Q: What does harmonic transition-state theory on r2SCAN+rVV10//rev-vdW-DF2 give for hfac* + NH3* → Hhfac* + NH2* on Rh(211) (Hhfac: hexafluoroacetylacetone (enol), hfac: hexafluoroacetylacetonate) (remark: the same calculation in rev-vdW-DF2 missed its lab check on barriers; a lower minimum lies just before the saddle; the slab's lower magnetic state isn't used)?
A: The log10 of the forward rate constant in s⁻¹ at 200 °C, per site at unit coverages is 2.6, the log10 of the forward rate constant in s⁻¹ at 300 °C, per site at unit coverages is 4.1 and the log10 of the forward rate constant in s⁻¹ at 400 °C, per site at unit coverages is 5.2.

Task: estimate the r2SCAN+rVV10 result for one He atom in SiOCN glass (H atomic fraction 11%, model stoichiometry Si40O40N18C10H14) (at one cell's bottleneck, in a ring of 7 Si, 2 N and 5 O atoms, centred 1.76 Å from the nearest atom of the undisturbed glass, closest contact He to O 2.18 Å, at the transition state) (remark: the glass is a bond-switching model).
Answer: highest harmonic frequency of the guest (host atoms fixed) 620 cm-1 and 2nd highest harmonic normal-mode frequency of the gas species with the glass network fixed 340 cm-1

Q: What does RPBE//r2SCAN+rVV10 give for the etch step Cl2(g) → Cl (on its neighbour Ge) + Cl (on the site's own Ge), with the surface's Ge-Ge (the named bond) parted (the first reaction of Cl2 near the Ge-Ge back bond of (*Ge)2GeCl2; once the site has reacted with 1 Cl2) on (2×1) Ge(100) with Cl on every dimer atom, one each (1.28 nm² cell) (remark: not checked against measurements; includes the strain of a crowded layer)?
A: The adsorption energy of the reactant in the initial state, negative when bound is 0.17 eV and the ΔE from the separated reactants to the product is -1.13 eV.

Q: What does HSE06 on r2SCAN geometries give for an O atom (bonded to 1 In and 2 Zn; 2.63 Å from the defect) at interstitial H (charge -1; as a hydroxyl; nearest metals In at 2.4 Å, In at 2.5 Å, Zn at 2.6 Å, Zn at 2.8 Å and Ga at 3.1 Å) in InGaZnO4 (amorphous, low density, 5.24 g/cm³) (remark: such values missed their lab check; a learned potential made the glass; metals trap two of the electrons, and in HSE06 such forms are almost never as stable as charge +1; includes a lasting rearrangement of the glass)?
A: The oxygen-17 quadrupolar coupling C_Q is 5.60 MHz.

Q: What does rev-vdW-DF2//r2SCAN+rVV10 give for the etch step *AlF2 + *F → AlF3(g) (the Al is an adatom, and takes F from the terrace) on Al(111) with 0.9×10¹⁴ cm⁻² F adsorbed on the terrace (1.10 nm² cell) (remark: not checked against measurements)?
A: The net reaction energy after product desorption is 0.68 eV, the ΔE_rxn (to adsorbed products) is -0.72 eV and the product desorption energy is 1.40 eV.

Q: What does DFT-r2SCAN give for an O atom (bonded to 1 Ga and 2 Zn; 3.77 Å from the defect) at interstitial H (charge +1; as a hydroxyl; nearest metals Ga at 2.4 Å, Ga at 2.5 Å, Zn at 2.8 Å, Zn at 2.9 Å and Zn at 3.3 Å) in gallium zinc oxide (amorphous, 2 Ga per 1 Zn) (remark: such values missed their lab check; a learned potential made the glass; includes a lasting rearrangement of the glass)?
A: The oxygen-17 quadrupolar coupling C_Q is 3.97 MHz and the ηQ is 0.73.

Task: estimate the r2SCAN on PBEsol geometries result for random substitution of hafnium by silicon in orthorhombic hafnium monosilicide (HfSi) (space group #62) (6.2 per 100 lattice sites, or 12% of the Hf sites) (remark: many defects may have changed form on relaxing; not fully relaxed).
Answer: g(EF), electronic density of states per atom at the Fermi level 0.33 states/(eV atom)

Task: estimate the PBEsol ΔSCF on r2SCAN+rVV10 geometries result for a Cl atom (in ClW; bonded to W) of reacted WCl5 (split into ClW (on Mo) and 4 × Cl (on Mo)) on bare Mo(110) (coverage 0.89 per nm²) (remark: its lab check passed, but had no case like this; other products may be lower; a charge-transfer final state, so the main line may lie higher).
Answer: Cl 2p3/2 core-level binding energy relative to EF (calibrated against one experimental peak) 198.40 eV

Task: estimate the ωB97X-D3(BJ) result for gaseous TiCpH3⁻ (doublet, anion of: (cyclopentadienyl)trihydridotitanium).
Answer: minimum H-Ti-H angle 99 degrees and ∠(H–Ti–H)_max 110 degrees

Task: estimate the PBEsol on HSE06 geometries result for Co on Si's site in diamond cubic Si (space group Fd-3m) (charge 0, spin 1/2, about C3v symmetry, nucleus: Si with 4 Si at 2.35 to 2.38 Å, 3.81 Å from the atom with the most spin, mean of 6 alike) (remark: not fully relaxed; another electronic state than HSE06's; may be spin-contaminated).
Answer: site spin magnetisation (Voronoi-cell integration) -0.001 electrons

Q: What does DD-RSH-CAM give for a W interstitial defect (W_i) in paratellurite (tellurium(IV) oxide) (remark: this charge state isn't settled)?
A: The W–O nearest-neighbour bond length for charge +5 is 1.75 Å, the W–O nearest-neighbour bond length for charge +4 is 1.73 Å, the W–O nearest-neighbour bond length for charge +3 is 1.80 Å and the W–O nearest-neighbour bond length for charge 0 is 1.78 Å.

Q: What does r2SCAN-D4//ωB97X-D3(BJ) give for the gas-phase dissociative ionization e⁻ + SiO2 → SiO⁺ + O + 2 e⁻ (remark: not checked against measurements)?
A: The thermodynamic energy threshold E_thr at 0 K is 15.91 eV.

Q: What does optB88-vdW//r2SCAN+rVV10 give for the reaction Ru(EtCp)2 → C14H17Ru* + H* (by C-H scission, on the surface's metal atoms; Ru(EtCp)2 = bis(ethylcyclopentadienyl)ruthenium) at a full inhibitor layer of 1,3-dimethylimidazol-2-ylidene (bound by IMe → C5H7N2* + ½ H2; 3.4 per nm²) on clean (100) surface of TiN (1.78 nm² cell) (remark: not checked against measurements; other bonds change too)?
A: The ΔE, separated reactants → adsorbed products is 0.20 eV.

Q: What does ωB97M-V/SMD//B3LYP-D4 give for the cleavage of the Si–O bond by aqueous HF2⁻ in the Si(OH)3-OSi(OH)3 cluster model of SiO2 (2 further explicit waters, etchant at 1 mol/L, associative path) (remark: this method missed its lab check)?
A: The Eel(reactant complex) − Eel(separated reactants) is -78.9 kJ/mol, the electronic energy of the Si–F bond-forming first transition state with respect to the separated reactants is -41.4 kJ/mol, the Eel(adduct intermediate) − Eel(separated reactants) is -57.7 kJ/mol, the electronic energy of TS2 (Si-O bond cleavage and H transfer) relative to the separated reactants is -45.2 kJ/mol and the E_elec(PC) rel. to isolated reactants is -79.5 kJ/mol.

Task: estimate the r2SCAN+rVV10 with HSE06 band edges + a hydrogenic model with r2SCAN's band mass result for Cd-site Sb (Sb_Cd) in wurtzite cadmium(II) selenide (in the growth that favours it most, with chemical potentials relative to the elements of 0 eV for Sb and -0.97 eV for Cd) (remark: not checked against measurements).
Answer: defect formation energy of the 0 charge state for EF at the valence band edge 1.58 eV

Q: What does HSE06 on r2SCAN geometries give for a Ga atom (bonded to 4 O; 2.81 Å from the defect) at an O vacancy holding one H (charge +1; as H on metal; the missing O was bonded to 1 In and 2 Ga; nearest metals Ga at 1.8 Å, In at 2.1 Å, Ga at 2.8 Å, Ga at 3.2 Å and Ga at 3.2 Å) in amorphous In-Ga-Zn oxide (In:Ga:Zn = 1:3:2) (remark: such values missed their lab check; a learned potential made the glass)?
A: The ⁷¹Ga C_Q is -10.8 MHz.

Q: What does r2SCAN + SOC + Boltzmann transport with a constant relaxation time give for filled skutterudite As12LaOs4 (r2SCAN structure) (remark: the same calculation in r2SCAN missed its lab check on Hall coefficients for a constant mean free path)?
A: The ordinary low-field Hall coefficient RH at 295 K (negative for electrons) is 23.9 ×10⁻¹⁰ m³/C.

Task: estimate the PBEsol + transition-state theory with r2SCAN vibrations result for the Si self-interstitial (Si_i) in tetragonal ditantalum silicide (Ta2Si) (space group #140) (remark: the same calculation in r2SCAN missed its lab check on diffusion in compounds; a lower path may exist).
Answer: log10 of the defect diffusivity in the basal plane in cm²/s at 300 °C -19.1

Q: What does DFT-r2SCAN give for an In atom (bonded to 6 O; 3.91 Å from the defect) at interstitial H (charge -1; as a hydroxyl; nearest metals In at 2.6 Å, In at 2.7 Å, In at 2.8 Å, In at 2.9 Å and In at 2.9 Å) in indium zinc oxide (amorphous, 5 In per 1 Zn) (remark: not checked against measurements; a learned potential made the glass; it may ionize in a larger cell; metals trap two of the electrons, and in HSE06 such forms are almost never as stable as charge +1; includes a lasting rearrangement of the glass; without the cell's charged background, about 0.2 eV higher per unit of positive charge; with the core hole its sign may differ)?
A: The initial-state ΔBE(In 1s) vs. the In mean in the defect-free film is 0.05 eV and the ΔEB(In 1s, initial state) with respect to the same site in the defect-free cell is 0.05 eV.

Q: What does HSE06-D3(BJ)//r2SCAN+rVV10 give for the reaction aniline → NHPh* + H* (by N-H scission) on hydroxylated hexagonal La2O3(0001) (10.0 OH/nm²) (1.20 nm² cell) (remark: r2SCAN+rVV10 missed its lab check on barriers; includes a rearrangement of the surface; the slab has a lower form; the surface has many forms, and lower ones may exist)?
A: The activation barrier from the adsorbed state is 0.36 eV.

Q: What does PBEsol ΔSCF on r2SCAN geometries give for a N-site vacancy (V_N) in aluminium nitride (AlN) (charge +1, atom: N with 4 Al at 1.86 to 1.92 Å, 3.1 Å from the defect) (remark: such values missed their lab check)?
A: The N 1s core-level binding energy shift from the defect-free crystal is 0.55 eV.

Task: estimate the r2SCAN with HSE06 band edges + a polaron self-interaction correction result for a Fe interstitial defect (Fe_i) in 3C-carborundum (space group #216) (in the growth that favours it most, with chemical potentials relative to the elements of -0.1 eV for Fe) (remark: a lower state may be missing; not checked against measurements).
Answer: defect formation energy of the +1 charge state for EF at the valence band edge 3.98 eV

Task: estimate the rev-vdW-DF2 result for Al(N(CH3)2)2F/RhAl(110) (Al/Rh termination).
Answer: vibrational zero-point energy change accompanying adsorption 0.05 eV, adsorbate net charge from Bader charge analysis -0.29 e, work function change upon adsorption at one adsorbate per 1.01 nm² -0.55 eV and harmonic ν_max of the adsorbate 2992 cm-1

Task: estimate the DFT-r2SCAN result for a-InGaZnO (In:Ga:Zn = 4:1:1) with one O atom replaced by N (at an O site originally bonded to Zn at 2.02 Å, In at 2.16 Å, In at 2.16 Å, In at 2.39 Å) (remark: a learned potential made the glass; not checked against measurements, and a related check on crystals missed; the RPA puts such levels lower in energy; one site in one model).
Answer: (+/-) CTL below the CBM 0.52 eV

Q: What does PBE0-D3(BJ)//ωB97X-D3(BJ) give for the gas-phase dissociative ionization e⁻ + n-C3F7I → n-C3F7 + I⁺ + 2 e⁻ (parent molecule: heptafluoro-1-iodopropane)?
A: The thermodynamic energy threshold E_thr at 0 K is 12.46 eV.

Q: What does DFT (LDA) give for polar orthorhombic (Pca21) HfO2 with Y on 12.5% of the cation sites and compensating vacancies on 3.12% of the O sites ((111) film at 0% biaxial strain, one quasi-random Hf28Y4O62 cell, single domain, axis 1 the long one and 3 along the polarization as counted from fluorite) (remark: not checked against measurements)?
A: The elastic tensor component C44 is 75 GPa, the elastic tensor component C55 is 66 GPa and the elastic tensor component C66 is 104 GPa.

Task: estimate the r2SCAN on r2SCAN+rVV10 geometries result for a Ti atom (bonded to 4 Br, and to 3 O of the surface) of intact adsorbed TiBr4 on (0001)-oriented α-Al2O3 with its surface hydroxylated to 15.3 bridging OH per nm² (coverage 0.73 per nm²).
Answer: Bader atomic charge q(Ti) in the electronic ground state 2.05 e

Q: What does DFT-r2SCAN give for (Zn, Ti)-codoped w-AlN with Zn on 8.33% and Ti on 8.33% of cation sites ((0001) film at 0% biaxial strain, one quasi-random Al40Zn4Ti4N48 cell) (remark: not checked against measurements)?
A: The cell parameter a is 3.141 Å and the lattice parameter c is 4.996 Å.

Task: estimate the DFT-r2SCAN result for a substitutional H on an O site in amorphous indium zinc oxide (In/Zn = 2/1) (charge -1, with H bonded to In at 1.78 Å, In at 2.00 Å, and 2.55 Å from the nearest O) (remark: a learned potential made the glass; this method's wavenumbers just missed their lab check).
Answer: top harmonic frequency among the H vibrations 1690 cm-1 and Bader net charge on hydrogen -0.46 e

Q: What does rev-vdW-DF2 give for AlH(CH3)Br(a) → Al(CH3)Br(a) + H(a) on the Al-terminated (110) face of Al3Ti (remark: this method missed its lab check)?
A: The activation energy from the adsorbed reactant is 0.16 eV and the Ea,app (from the gas-phase reactant) is -1.69 eV.

Q: What does RPA+rSE@PBEsol//r2SCAN+rVV10 give for aniline adsorbed on hydroxylated monoclinic HfO2(-111), with 2.3 terminal OH and 2.3 bridging OH per nm² (coverage 0.76 per nm², intact) (remark: not checked against measurements)?
A: The E_slab+ads − E_slab − E_ads,free is -1.76 eV.

Q: What does B3LYP-D4/C-PCM give for the aqueous Ge(OH)F2-OGe(OH)3 + HF + H3O⁺ reaction (Ge–O cleavage, GeO2 cluster model) (3 further explicit waters, etchant at 1 mol/L, its parts already together, associative path) (remark: this method missed its lab check)?
A: The ΔG at 25 °C from the lower to the upper of the two points defining the ωB97M-V barrier is 32.3 kJ/mol.